Simulation summary

formula; symmetry; case; functional; result
VZn2N3; Cmc2_1; (100) surface; r2SCAN; surface energy 1.15 J m-2
ordered Bi2Te1.5S1.5; R-3m; -; r2SCAN+rVV10; "G 19 GPa; Young's modulus 48 GPa"